Simulation summary

HSE06 + SOC gives the ZnSe/ZnxCd1−xS (x = 0.5625) heterojunction on a (001) ZnSe substrate a conduction band discontinuity ΔEc (positive if higher in Zn0.5625Cd0.4375S) of -0.306 eV, a valence band discontinuity ΔEv (positive if higher in ZnSe) of 0.584 eV, a calculated band gap of ZnSe of 2.323 eV and a calculated band gap of Zn0.5625Cd0.4375S of 2.601 eV.
r2SCAN predicts that crystalline Rh3Zr on top of Al2O3, with 2 O/nm² at the interface (remark: a learned potential made the glass; this method failed its lab check) has an EWF of 4.698 eV.
r2SCAN+rVV10 with HSE06 band edges predicts that cubic CdS(110) covered by Nb(110) (remark: this method failed a lab check: a barrier's change between two metals on one substrate) has a φBn of -0.16 eV and a φBp of 2.27 eV.
r2SCAN+rVV10 gives the Cu3Au(111)/paratellurite-type TeO2(101) interface an interfacial separation of 2.21 Å.
HSE06 + SOC gives the Si1−xGex (x = 0.25)/Si1−xGex (x = 0.875) heterojunction on a (110) Si0.75Ge0.25 substrate a conduction band discontinuity ΔEc (positive if higher in Si0.125Ge0.875) of 0.180 eV, a valence band discontinuity ΔEv (positive if higher in Si0.75Ge0.25) of -0.667 eV, a calculated band gap of Si0.75Ge0.25 of 1.035 eV and a calculated band gap of Si0.125Ge0.875 of 0.549 eV.
r2SCAN predicts that Tc3Ru on top of Al2O3 (remark: a learned potential made the glass) has a metal work function after separation from the dielectric of 4.247 eV and a work of separation W_sep without relaxation of 1.902 J/m^2.
r2SCAN+rVV10 with HSE06 band edges predicts that the K(110)/scheelite-type PbWO4(101) interface has a φBn of 0.80 eV.
r2SCAN+rVV10 gives Ti2AlN(0001) covered by NbAs(101) a W_sep of 3.99 J/m^2, a minimum distance across the interface d_min of 2.36 Å and a contact potential difference V_CPD of -0.44 eV.
r2SCAN predicts that crystalline Hf3WC4 on top of Al2O3 (remark: a learned potential made the glass) has a metal work function after separation from the dielectric of 3.325 eV and a work of separation W_sep without relaxation of 1.512 J/m^2.
r2SCAN+rVV10 with HSE06 band edges predicts that CoAl(110) on NaTaO3(001) (orthorhombic perovskite structure) has a φBn of -0.08 eV.
r2SCAN+rVV10 gives Ag(001) on ZrSi(210) (FeB structure) a W_sep of 2.11 J/m^2, a work of adhesion (lesser of the work of separation and twice the metal surface energy) of 2.11 J/m^2, an angle of contact of 51 ° and an interfacial separation of 1.87 Å.
r2SCAN predicts that Nb4N5 on Si(100) has a specific interfacial energy of 1.45 J/m^2.
r2SCAN+rVV10 gives the Ag(001)/anti-anatase-type Mo2N(001) interface a W_sep of 2.23 J/m^2, a work of adhesion (lesser of the work of separation and twice the metal surface energy) of 2.23 J/m^2, an angle of contact of 44 ° and an interfacial separation of 2.40 Å.
r2SCAN gives nitrogen occupying the germanium site at the interface of GeO2 grown on (001)-oriented germanium (1.55×10¹⁴ per cm²) (remark: another sort of site lies lower; energies inside the oxide are probably several eV too high; an idealized interface; this method failed its lab check) a relative energy E_rel on an interior Ge lattice site (main interface site taken as zero) of 0.86 eV, an energy at the substitutional site in the sixth Ge atomic layer relative to the main interface site of 0.80 eV, a solute energy relative to the main interface site (Ge site, third atomic layer on the Ge side) of 0.71 eV, an energy at the substitutional site in the second Ge atomic layer relative to the main interface site of 0.00 eV, an E(Ge site, 1st atomic layer of Ge) − E(main interface site) of 2.94 eV and a site preference energy for O substitution in the interface, measured from the main interface site of -0.48 eV.
r2SCAN predicts that RhO2 on BAs(001) has a specific interfacial energy of -4.05 J/m^2.
r2SCAN with HSE06 band edges gives Ir2Si on InAlAs2(001) (remark: this method failed its lab check) a φBn of 0.54 eV and a φBp of 0.82 eV.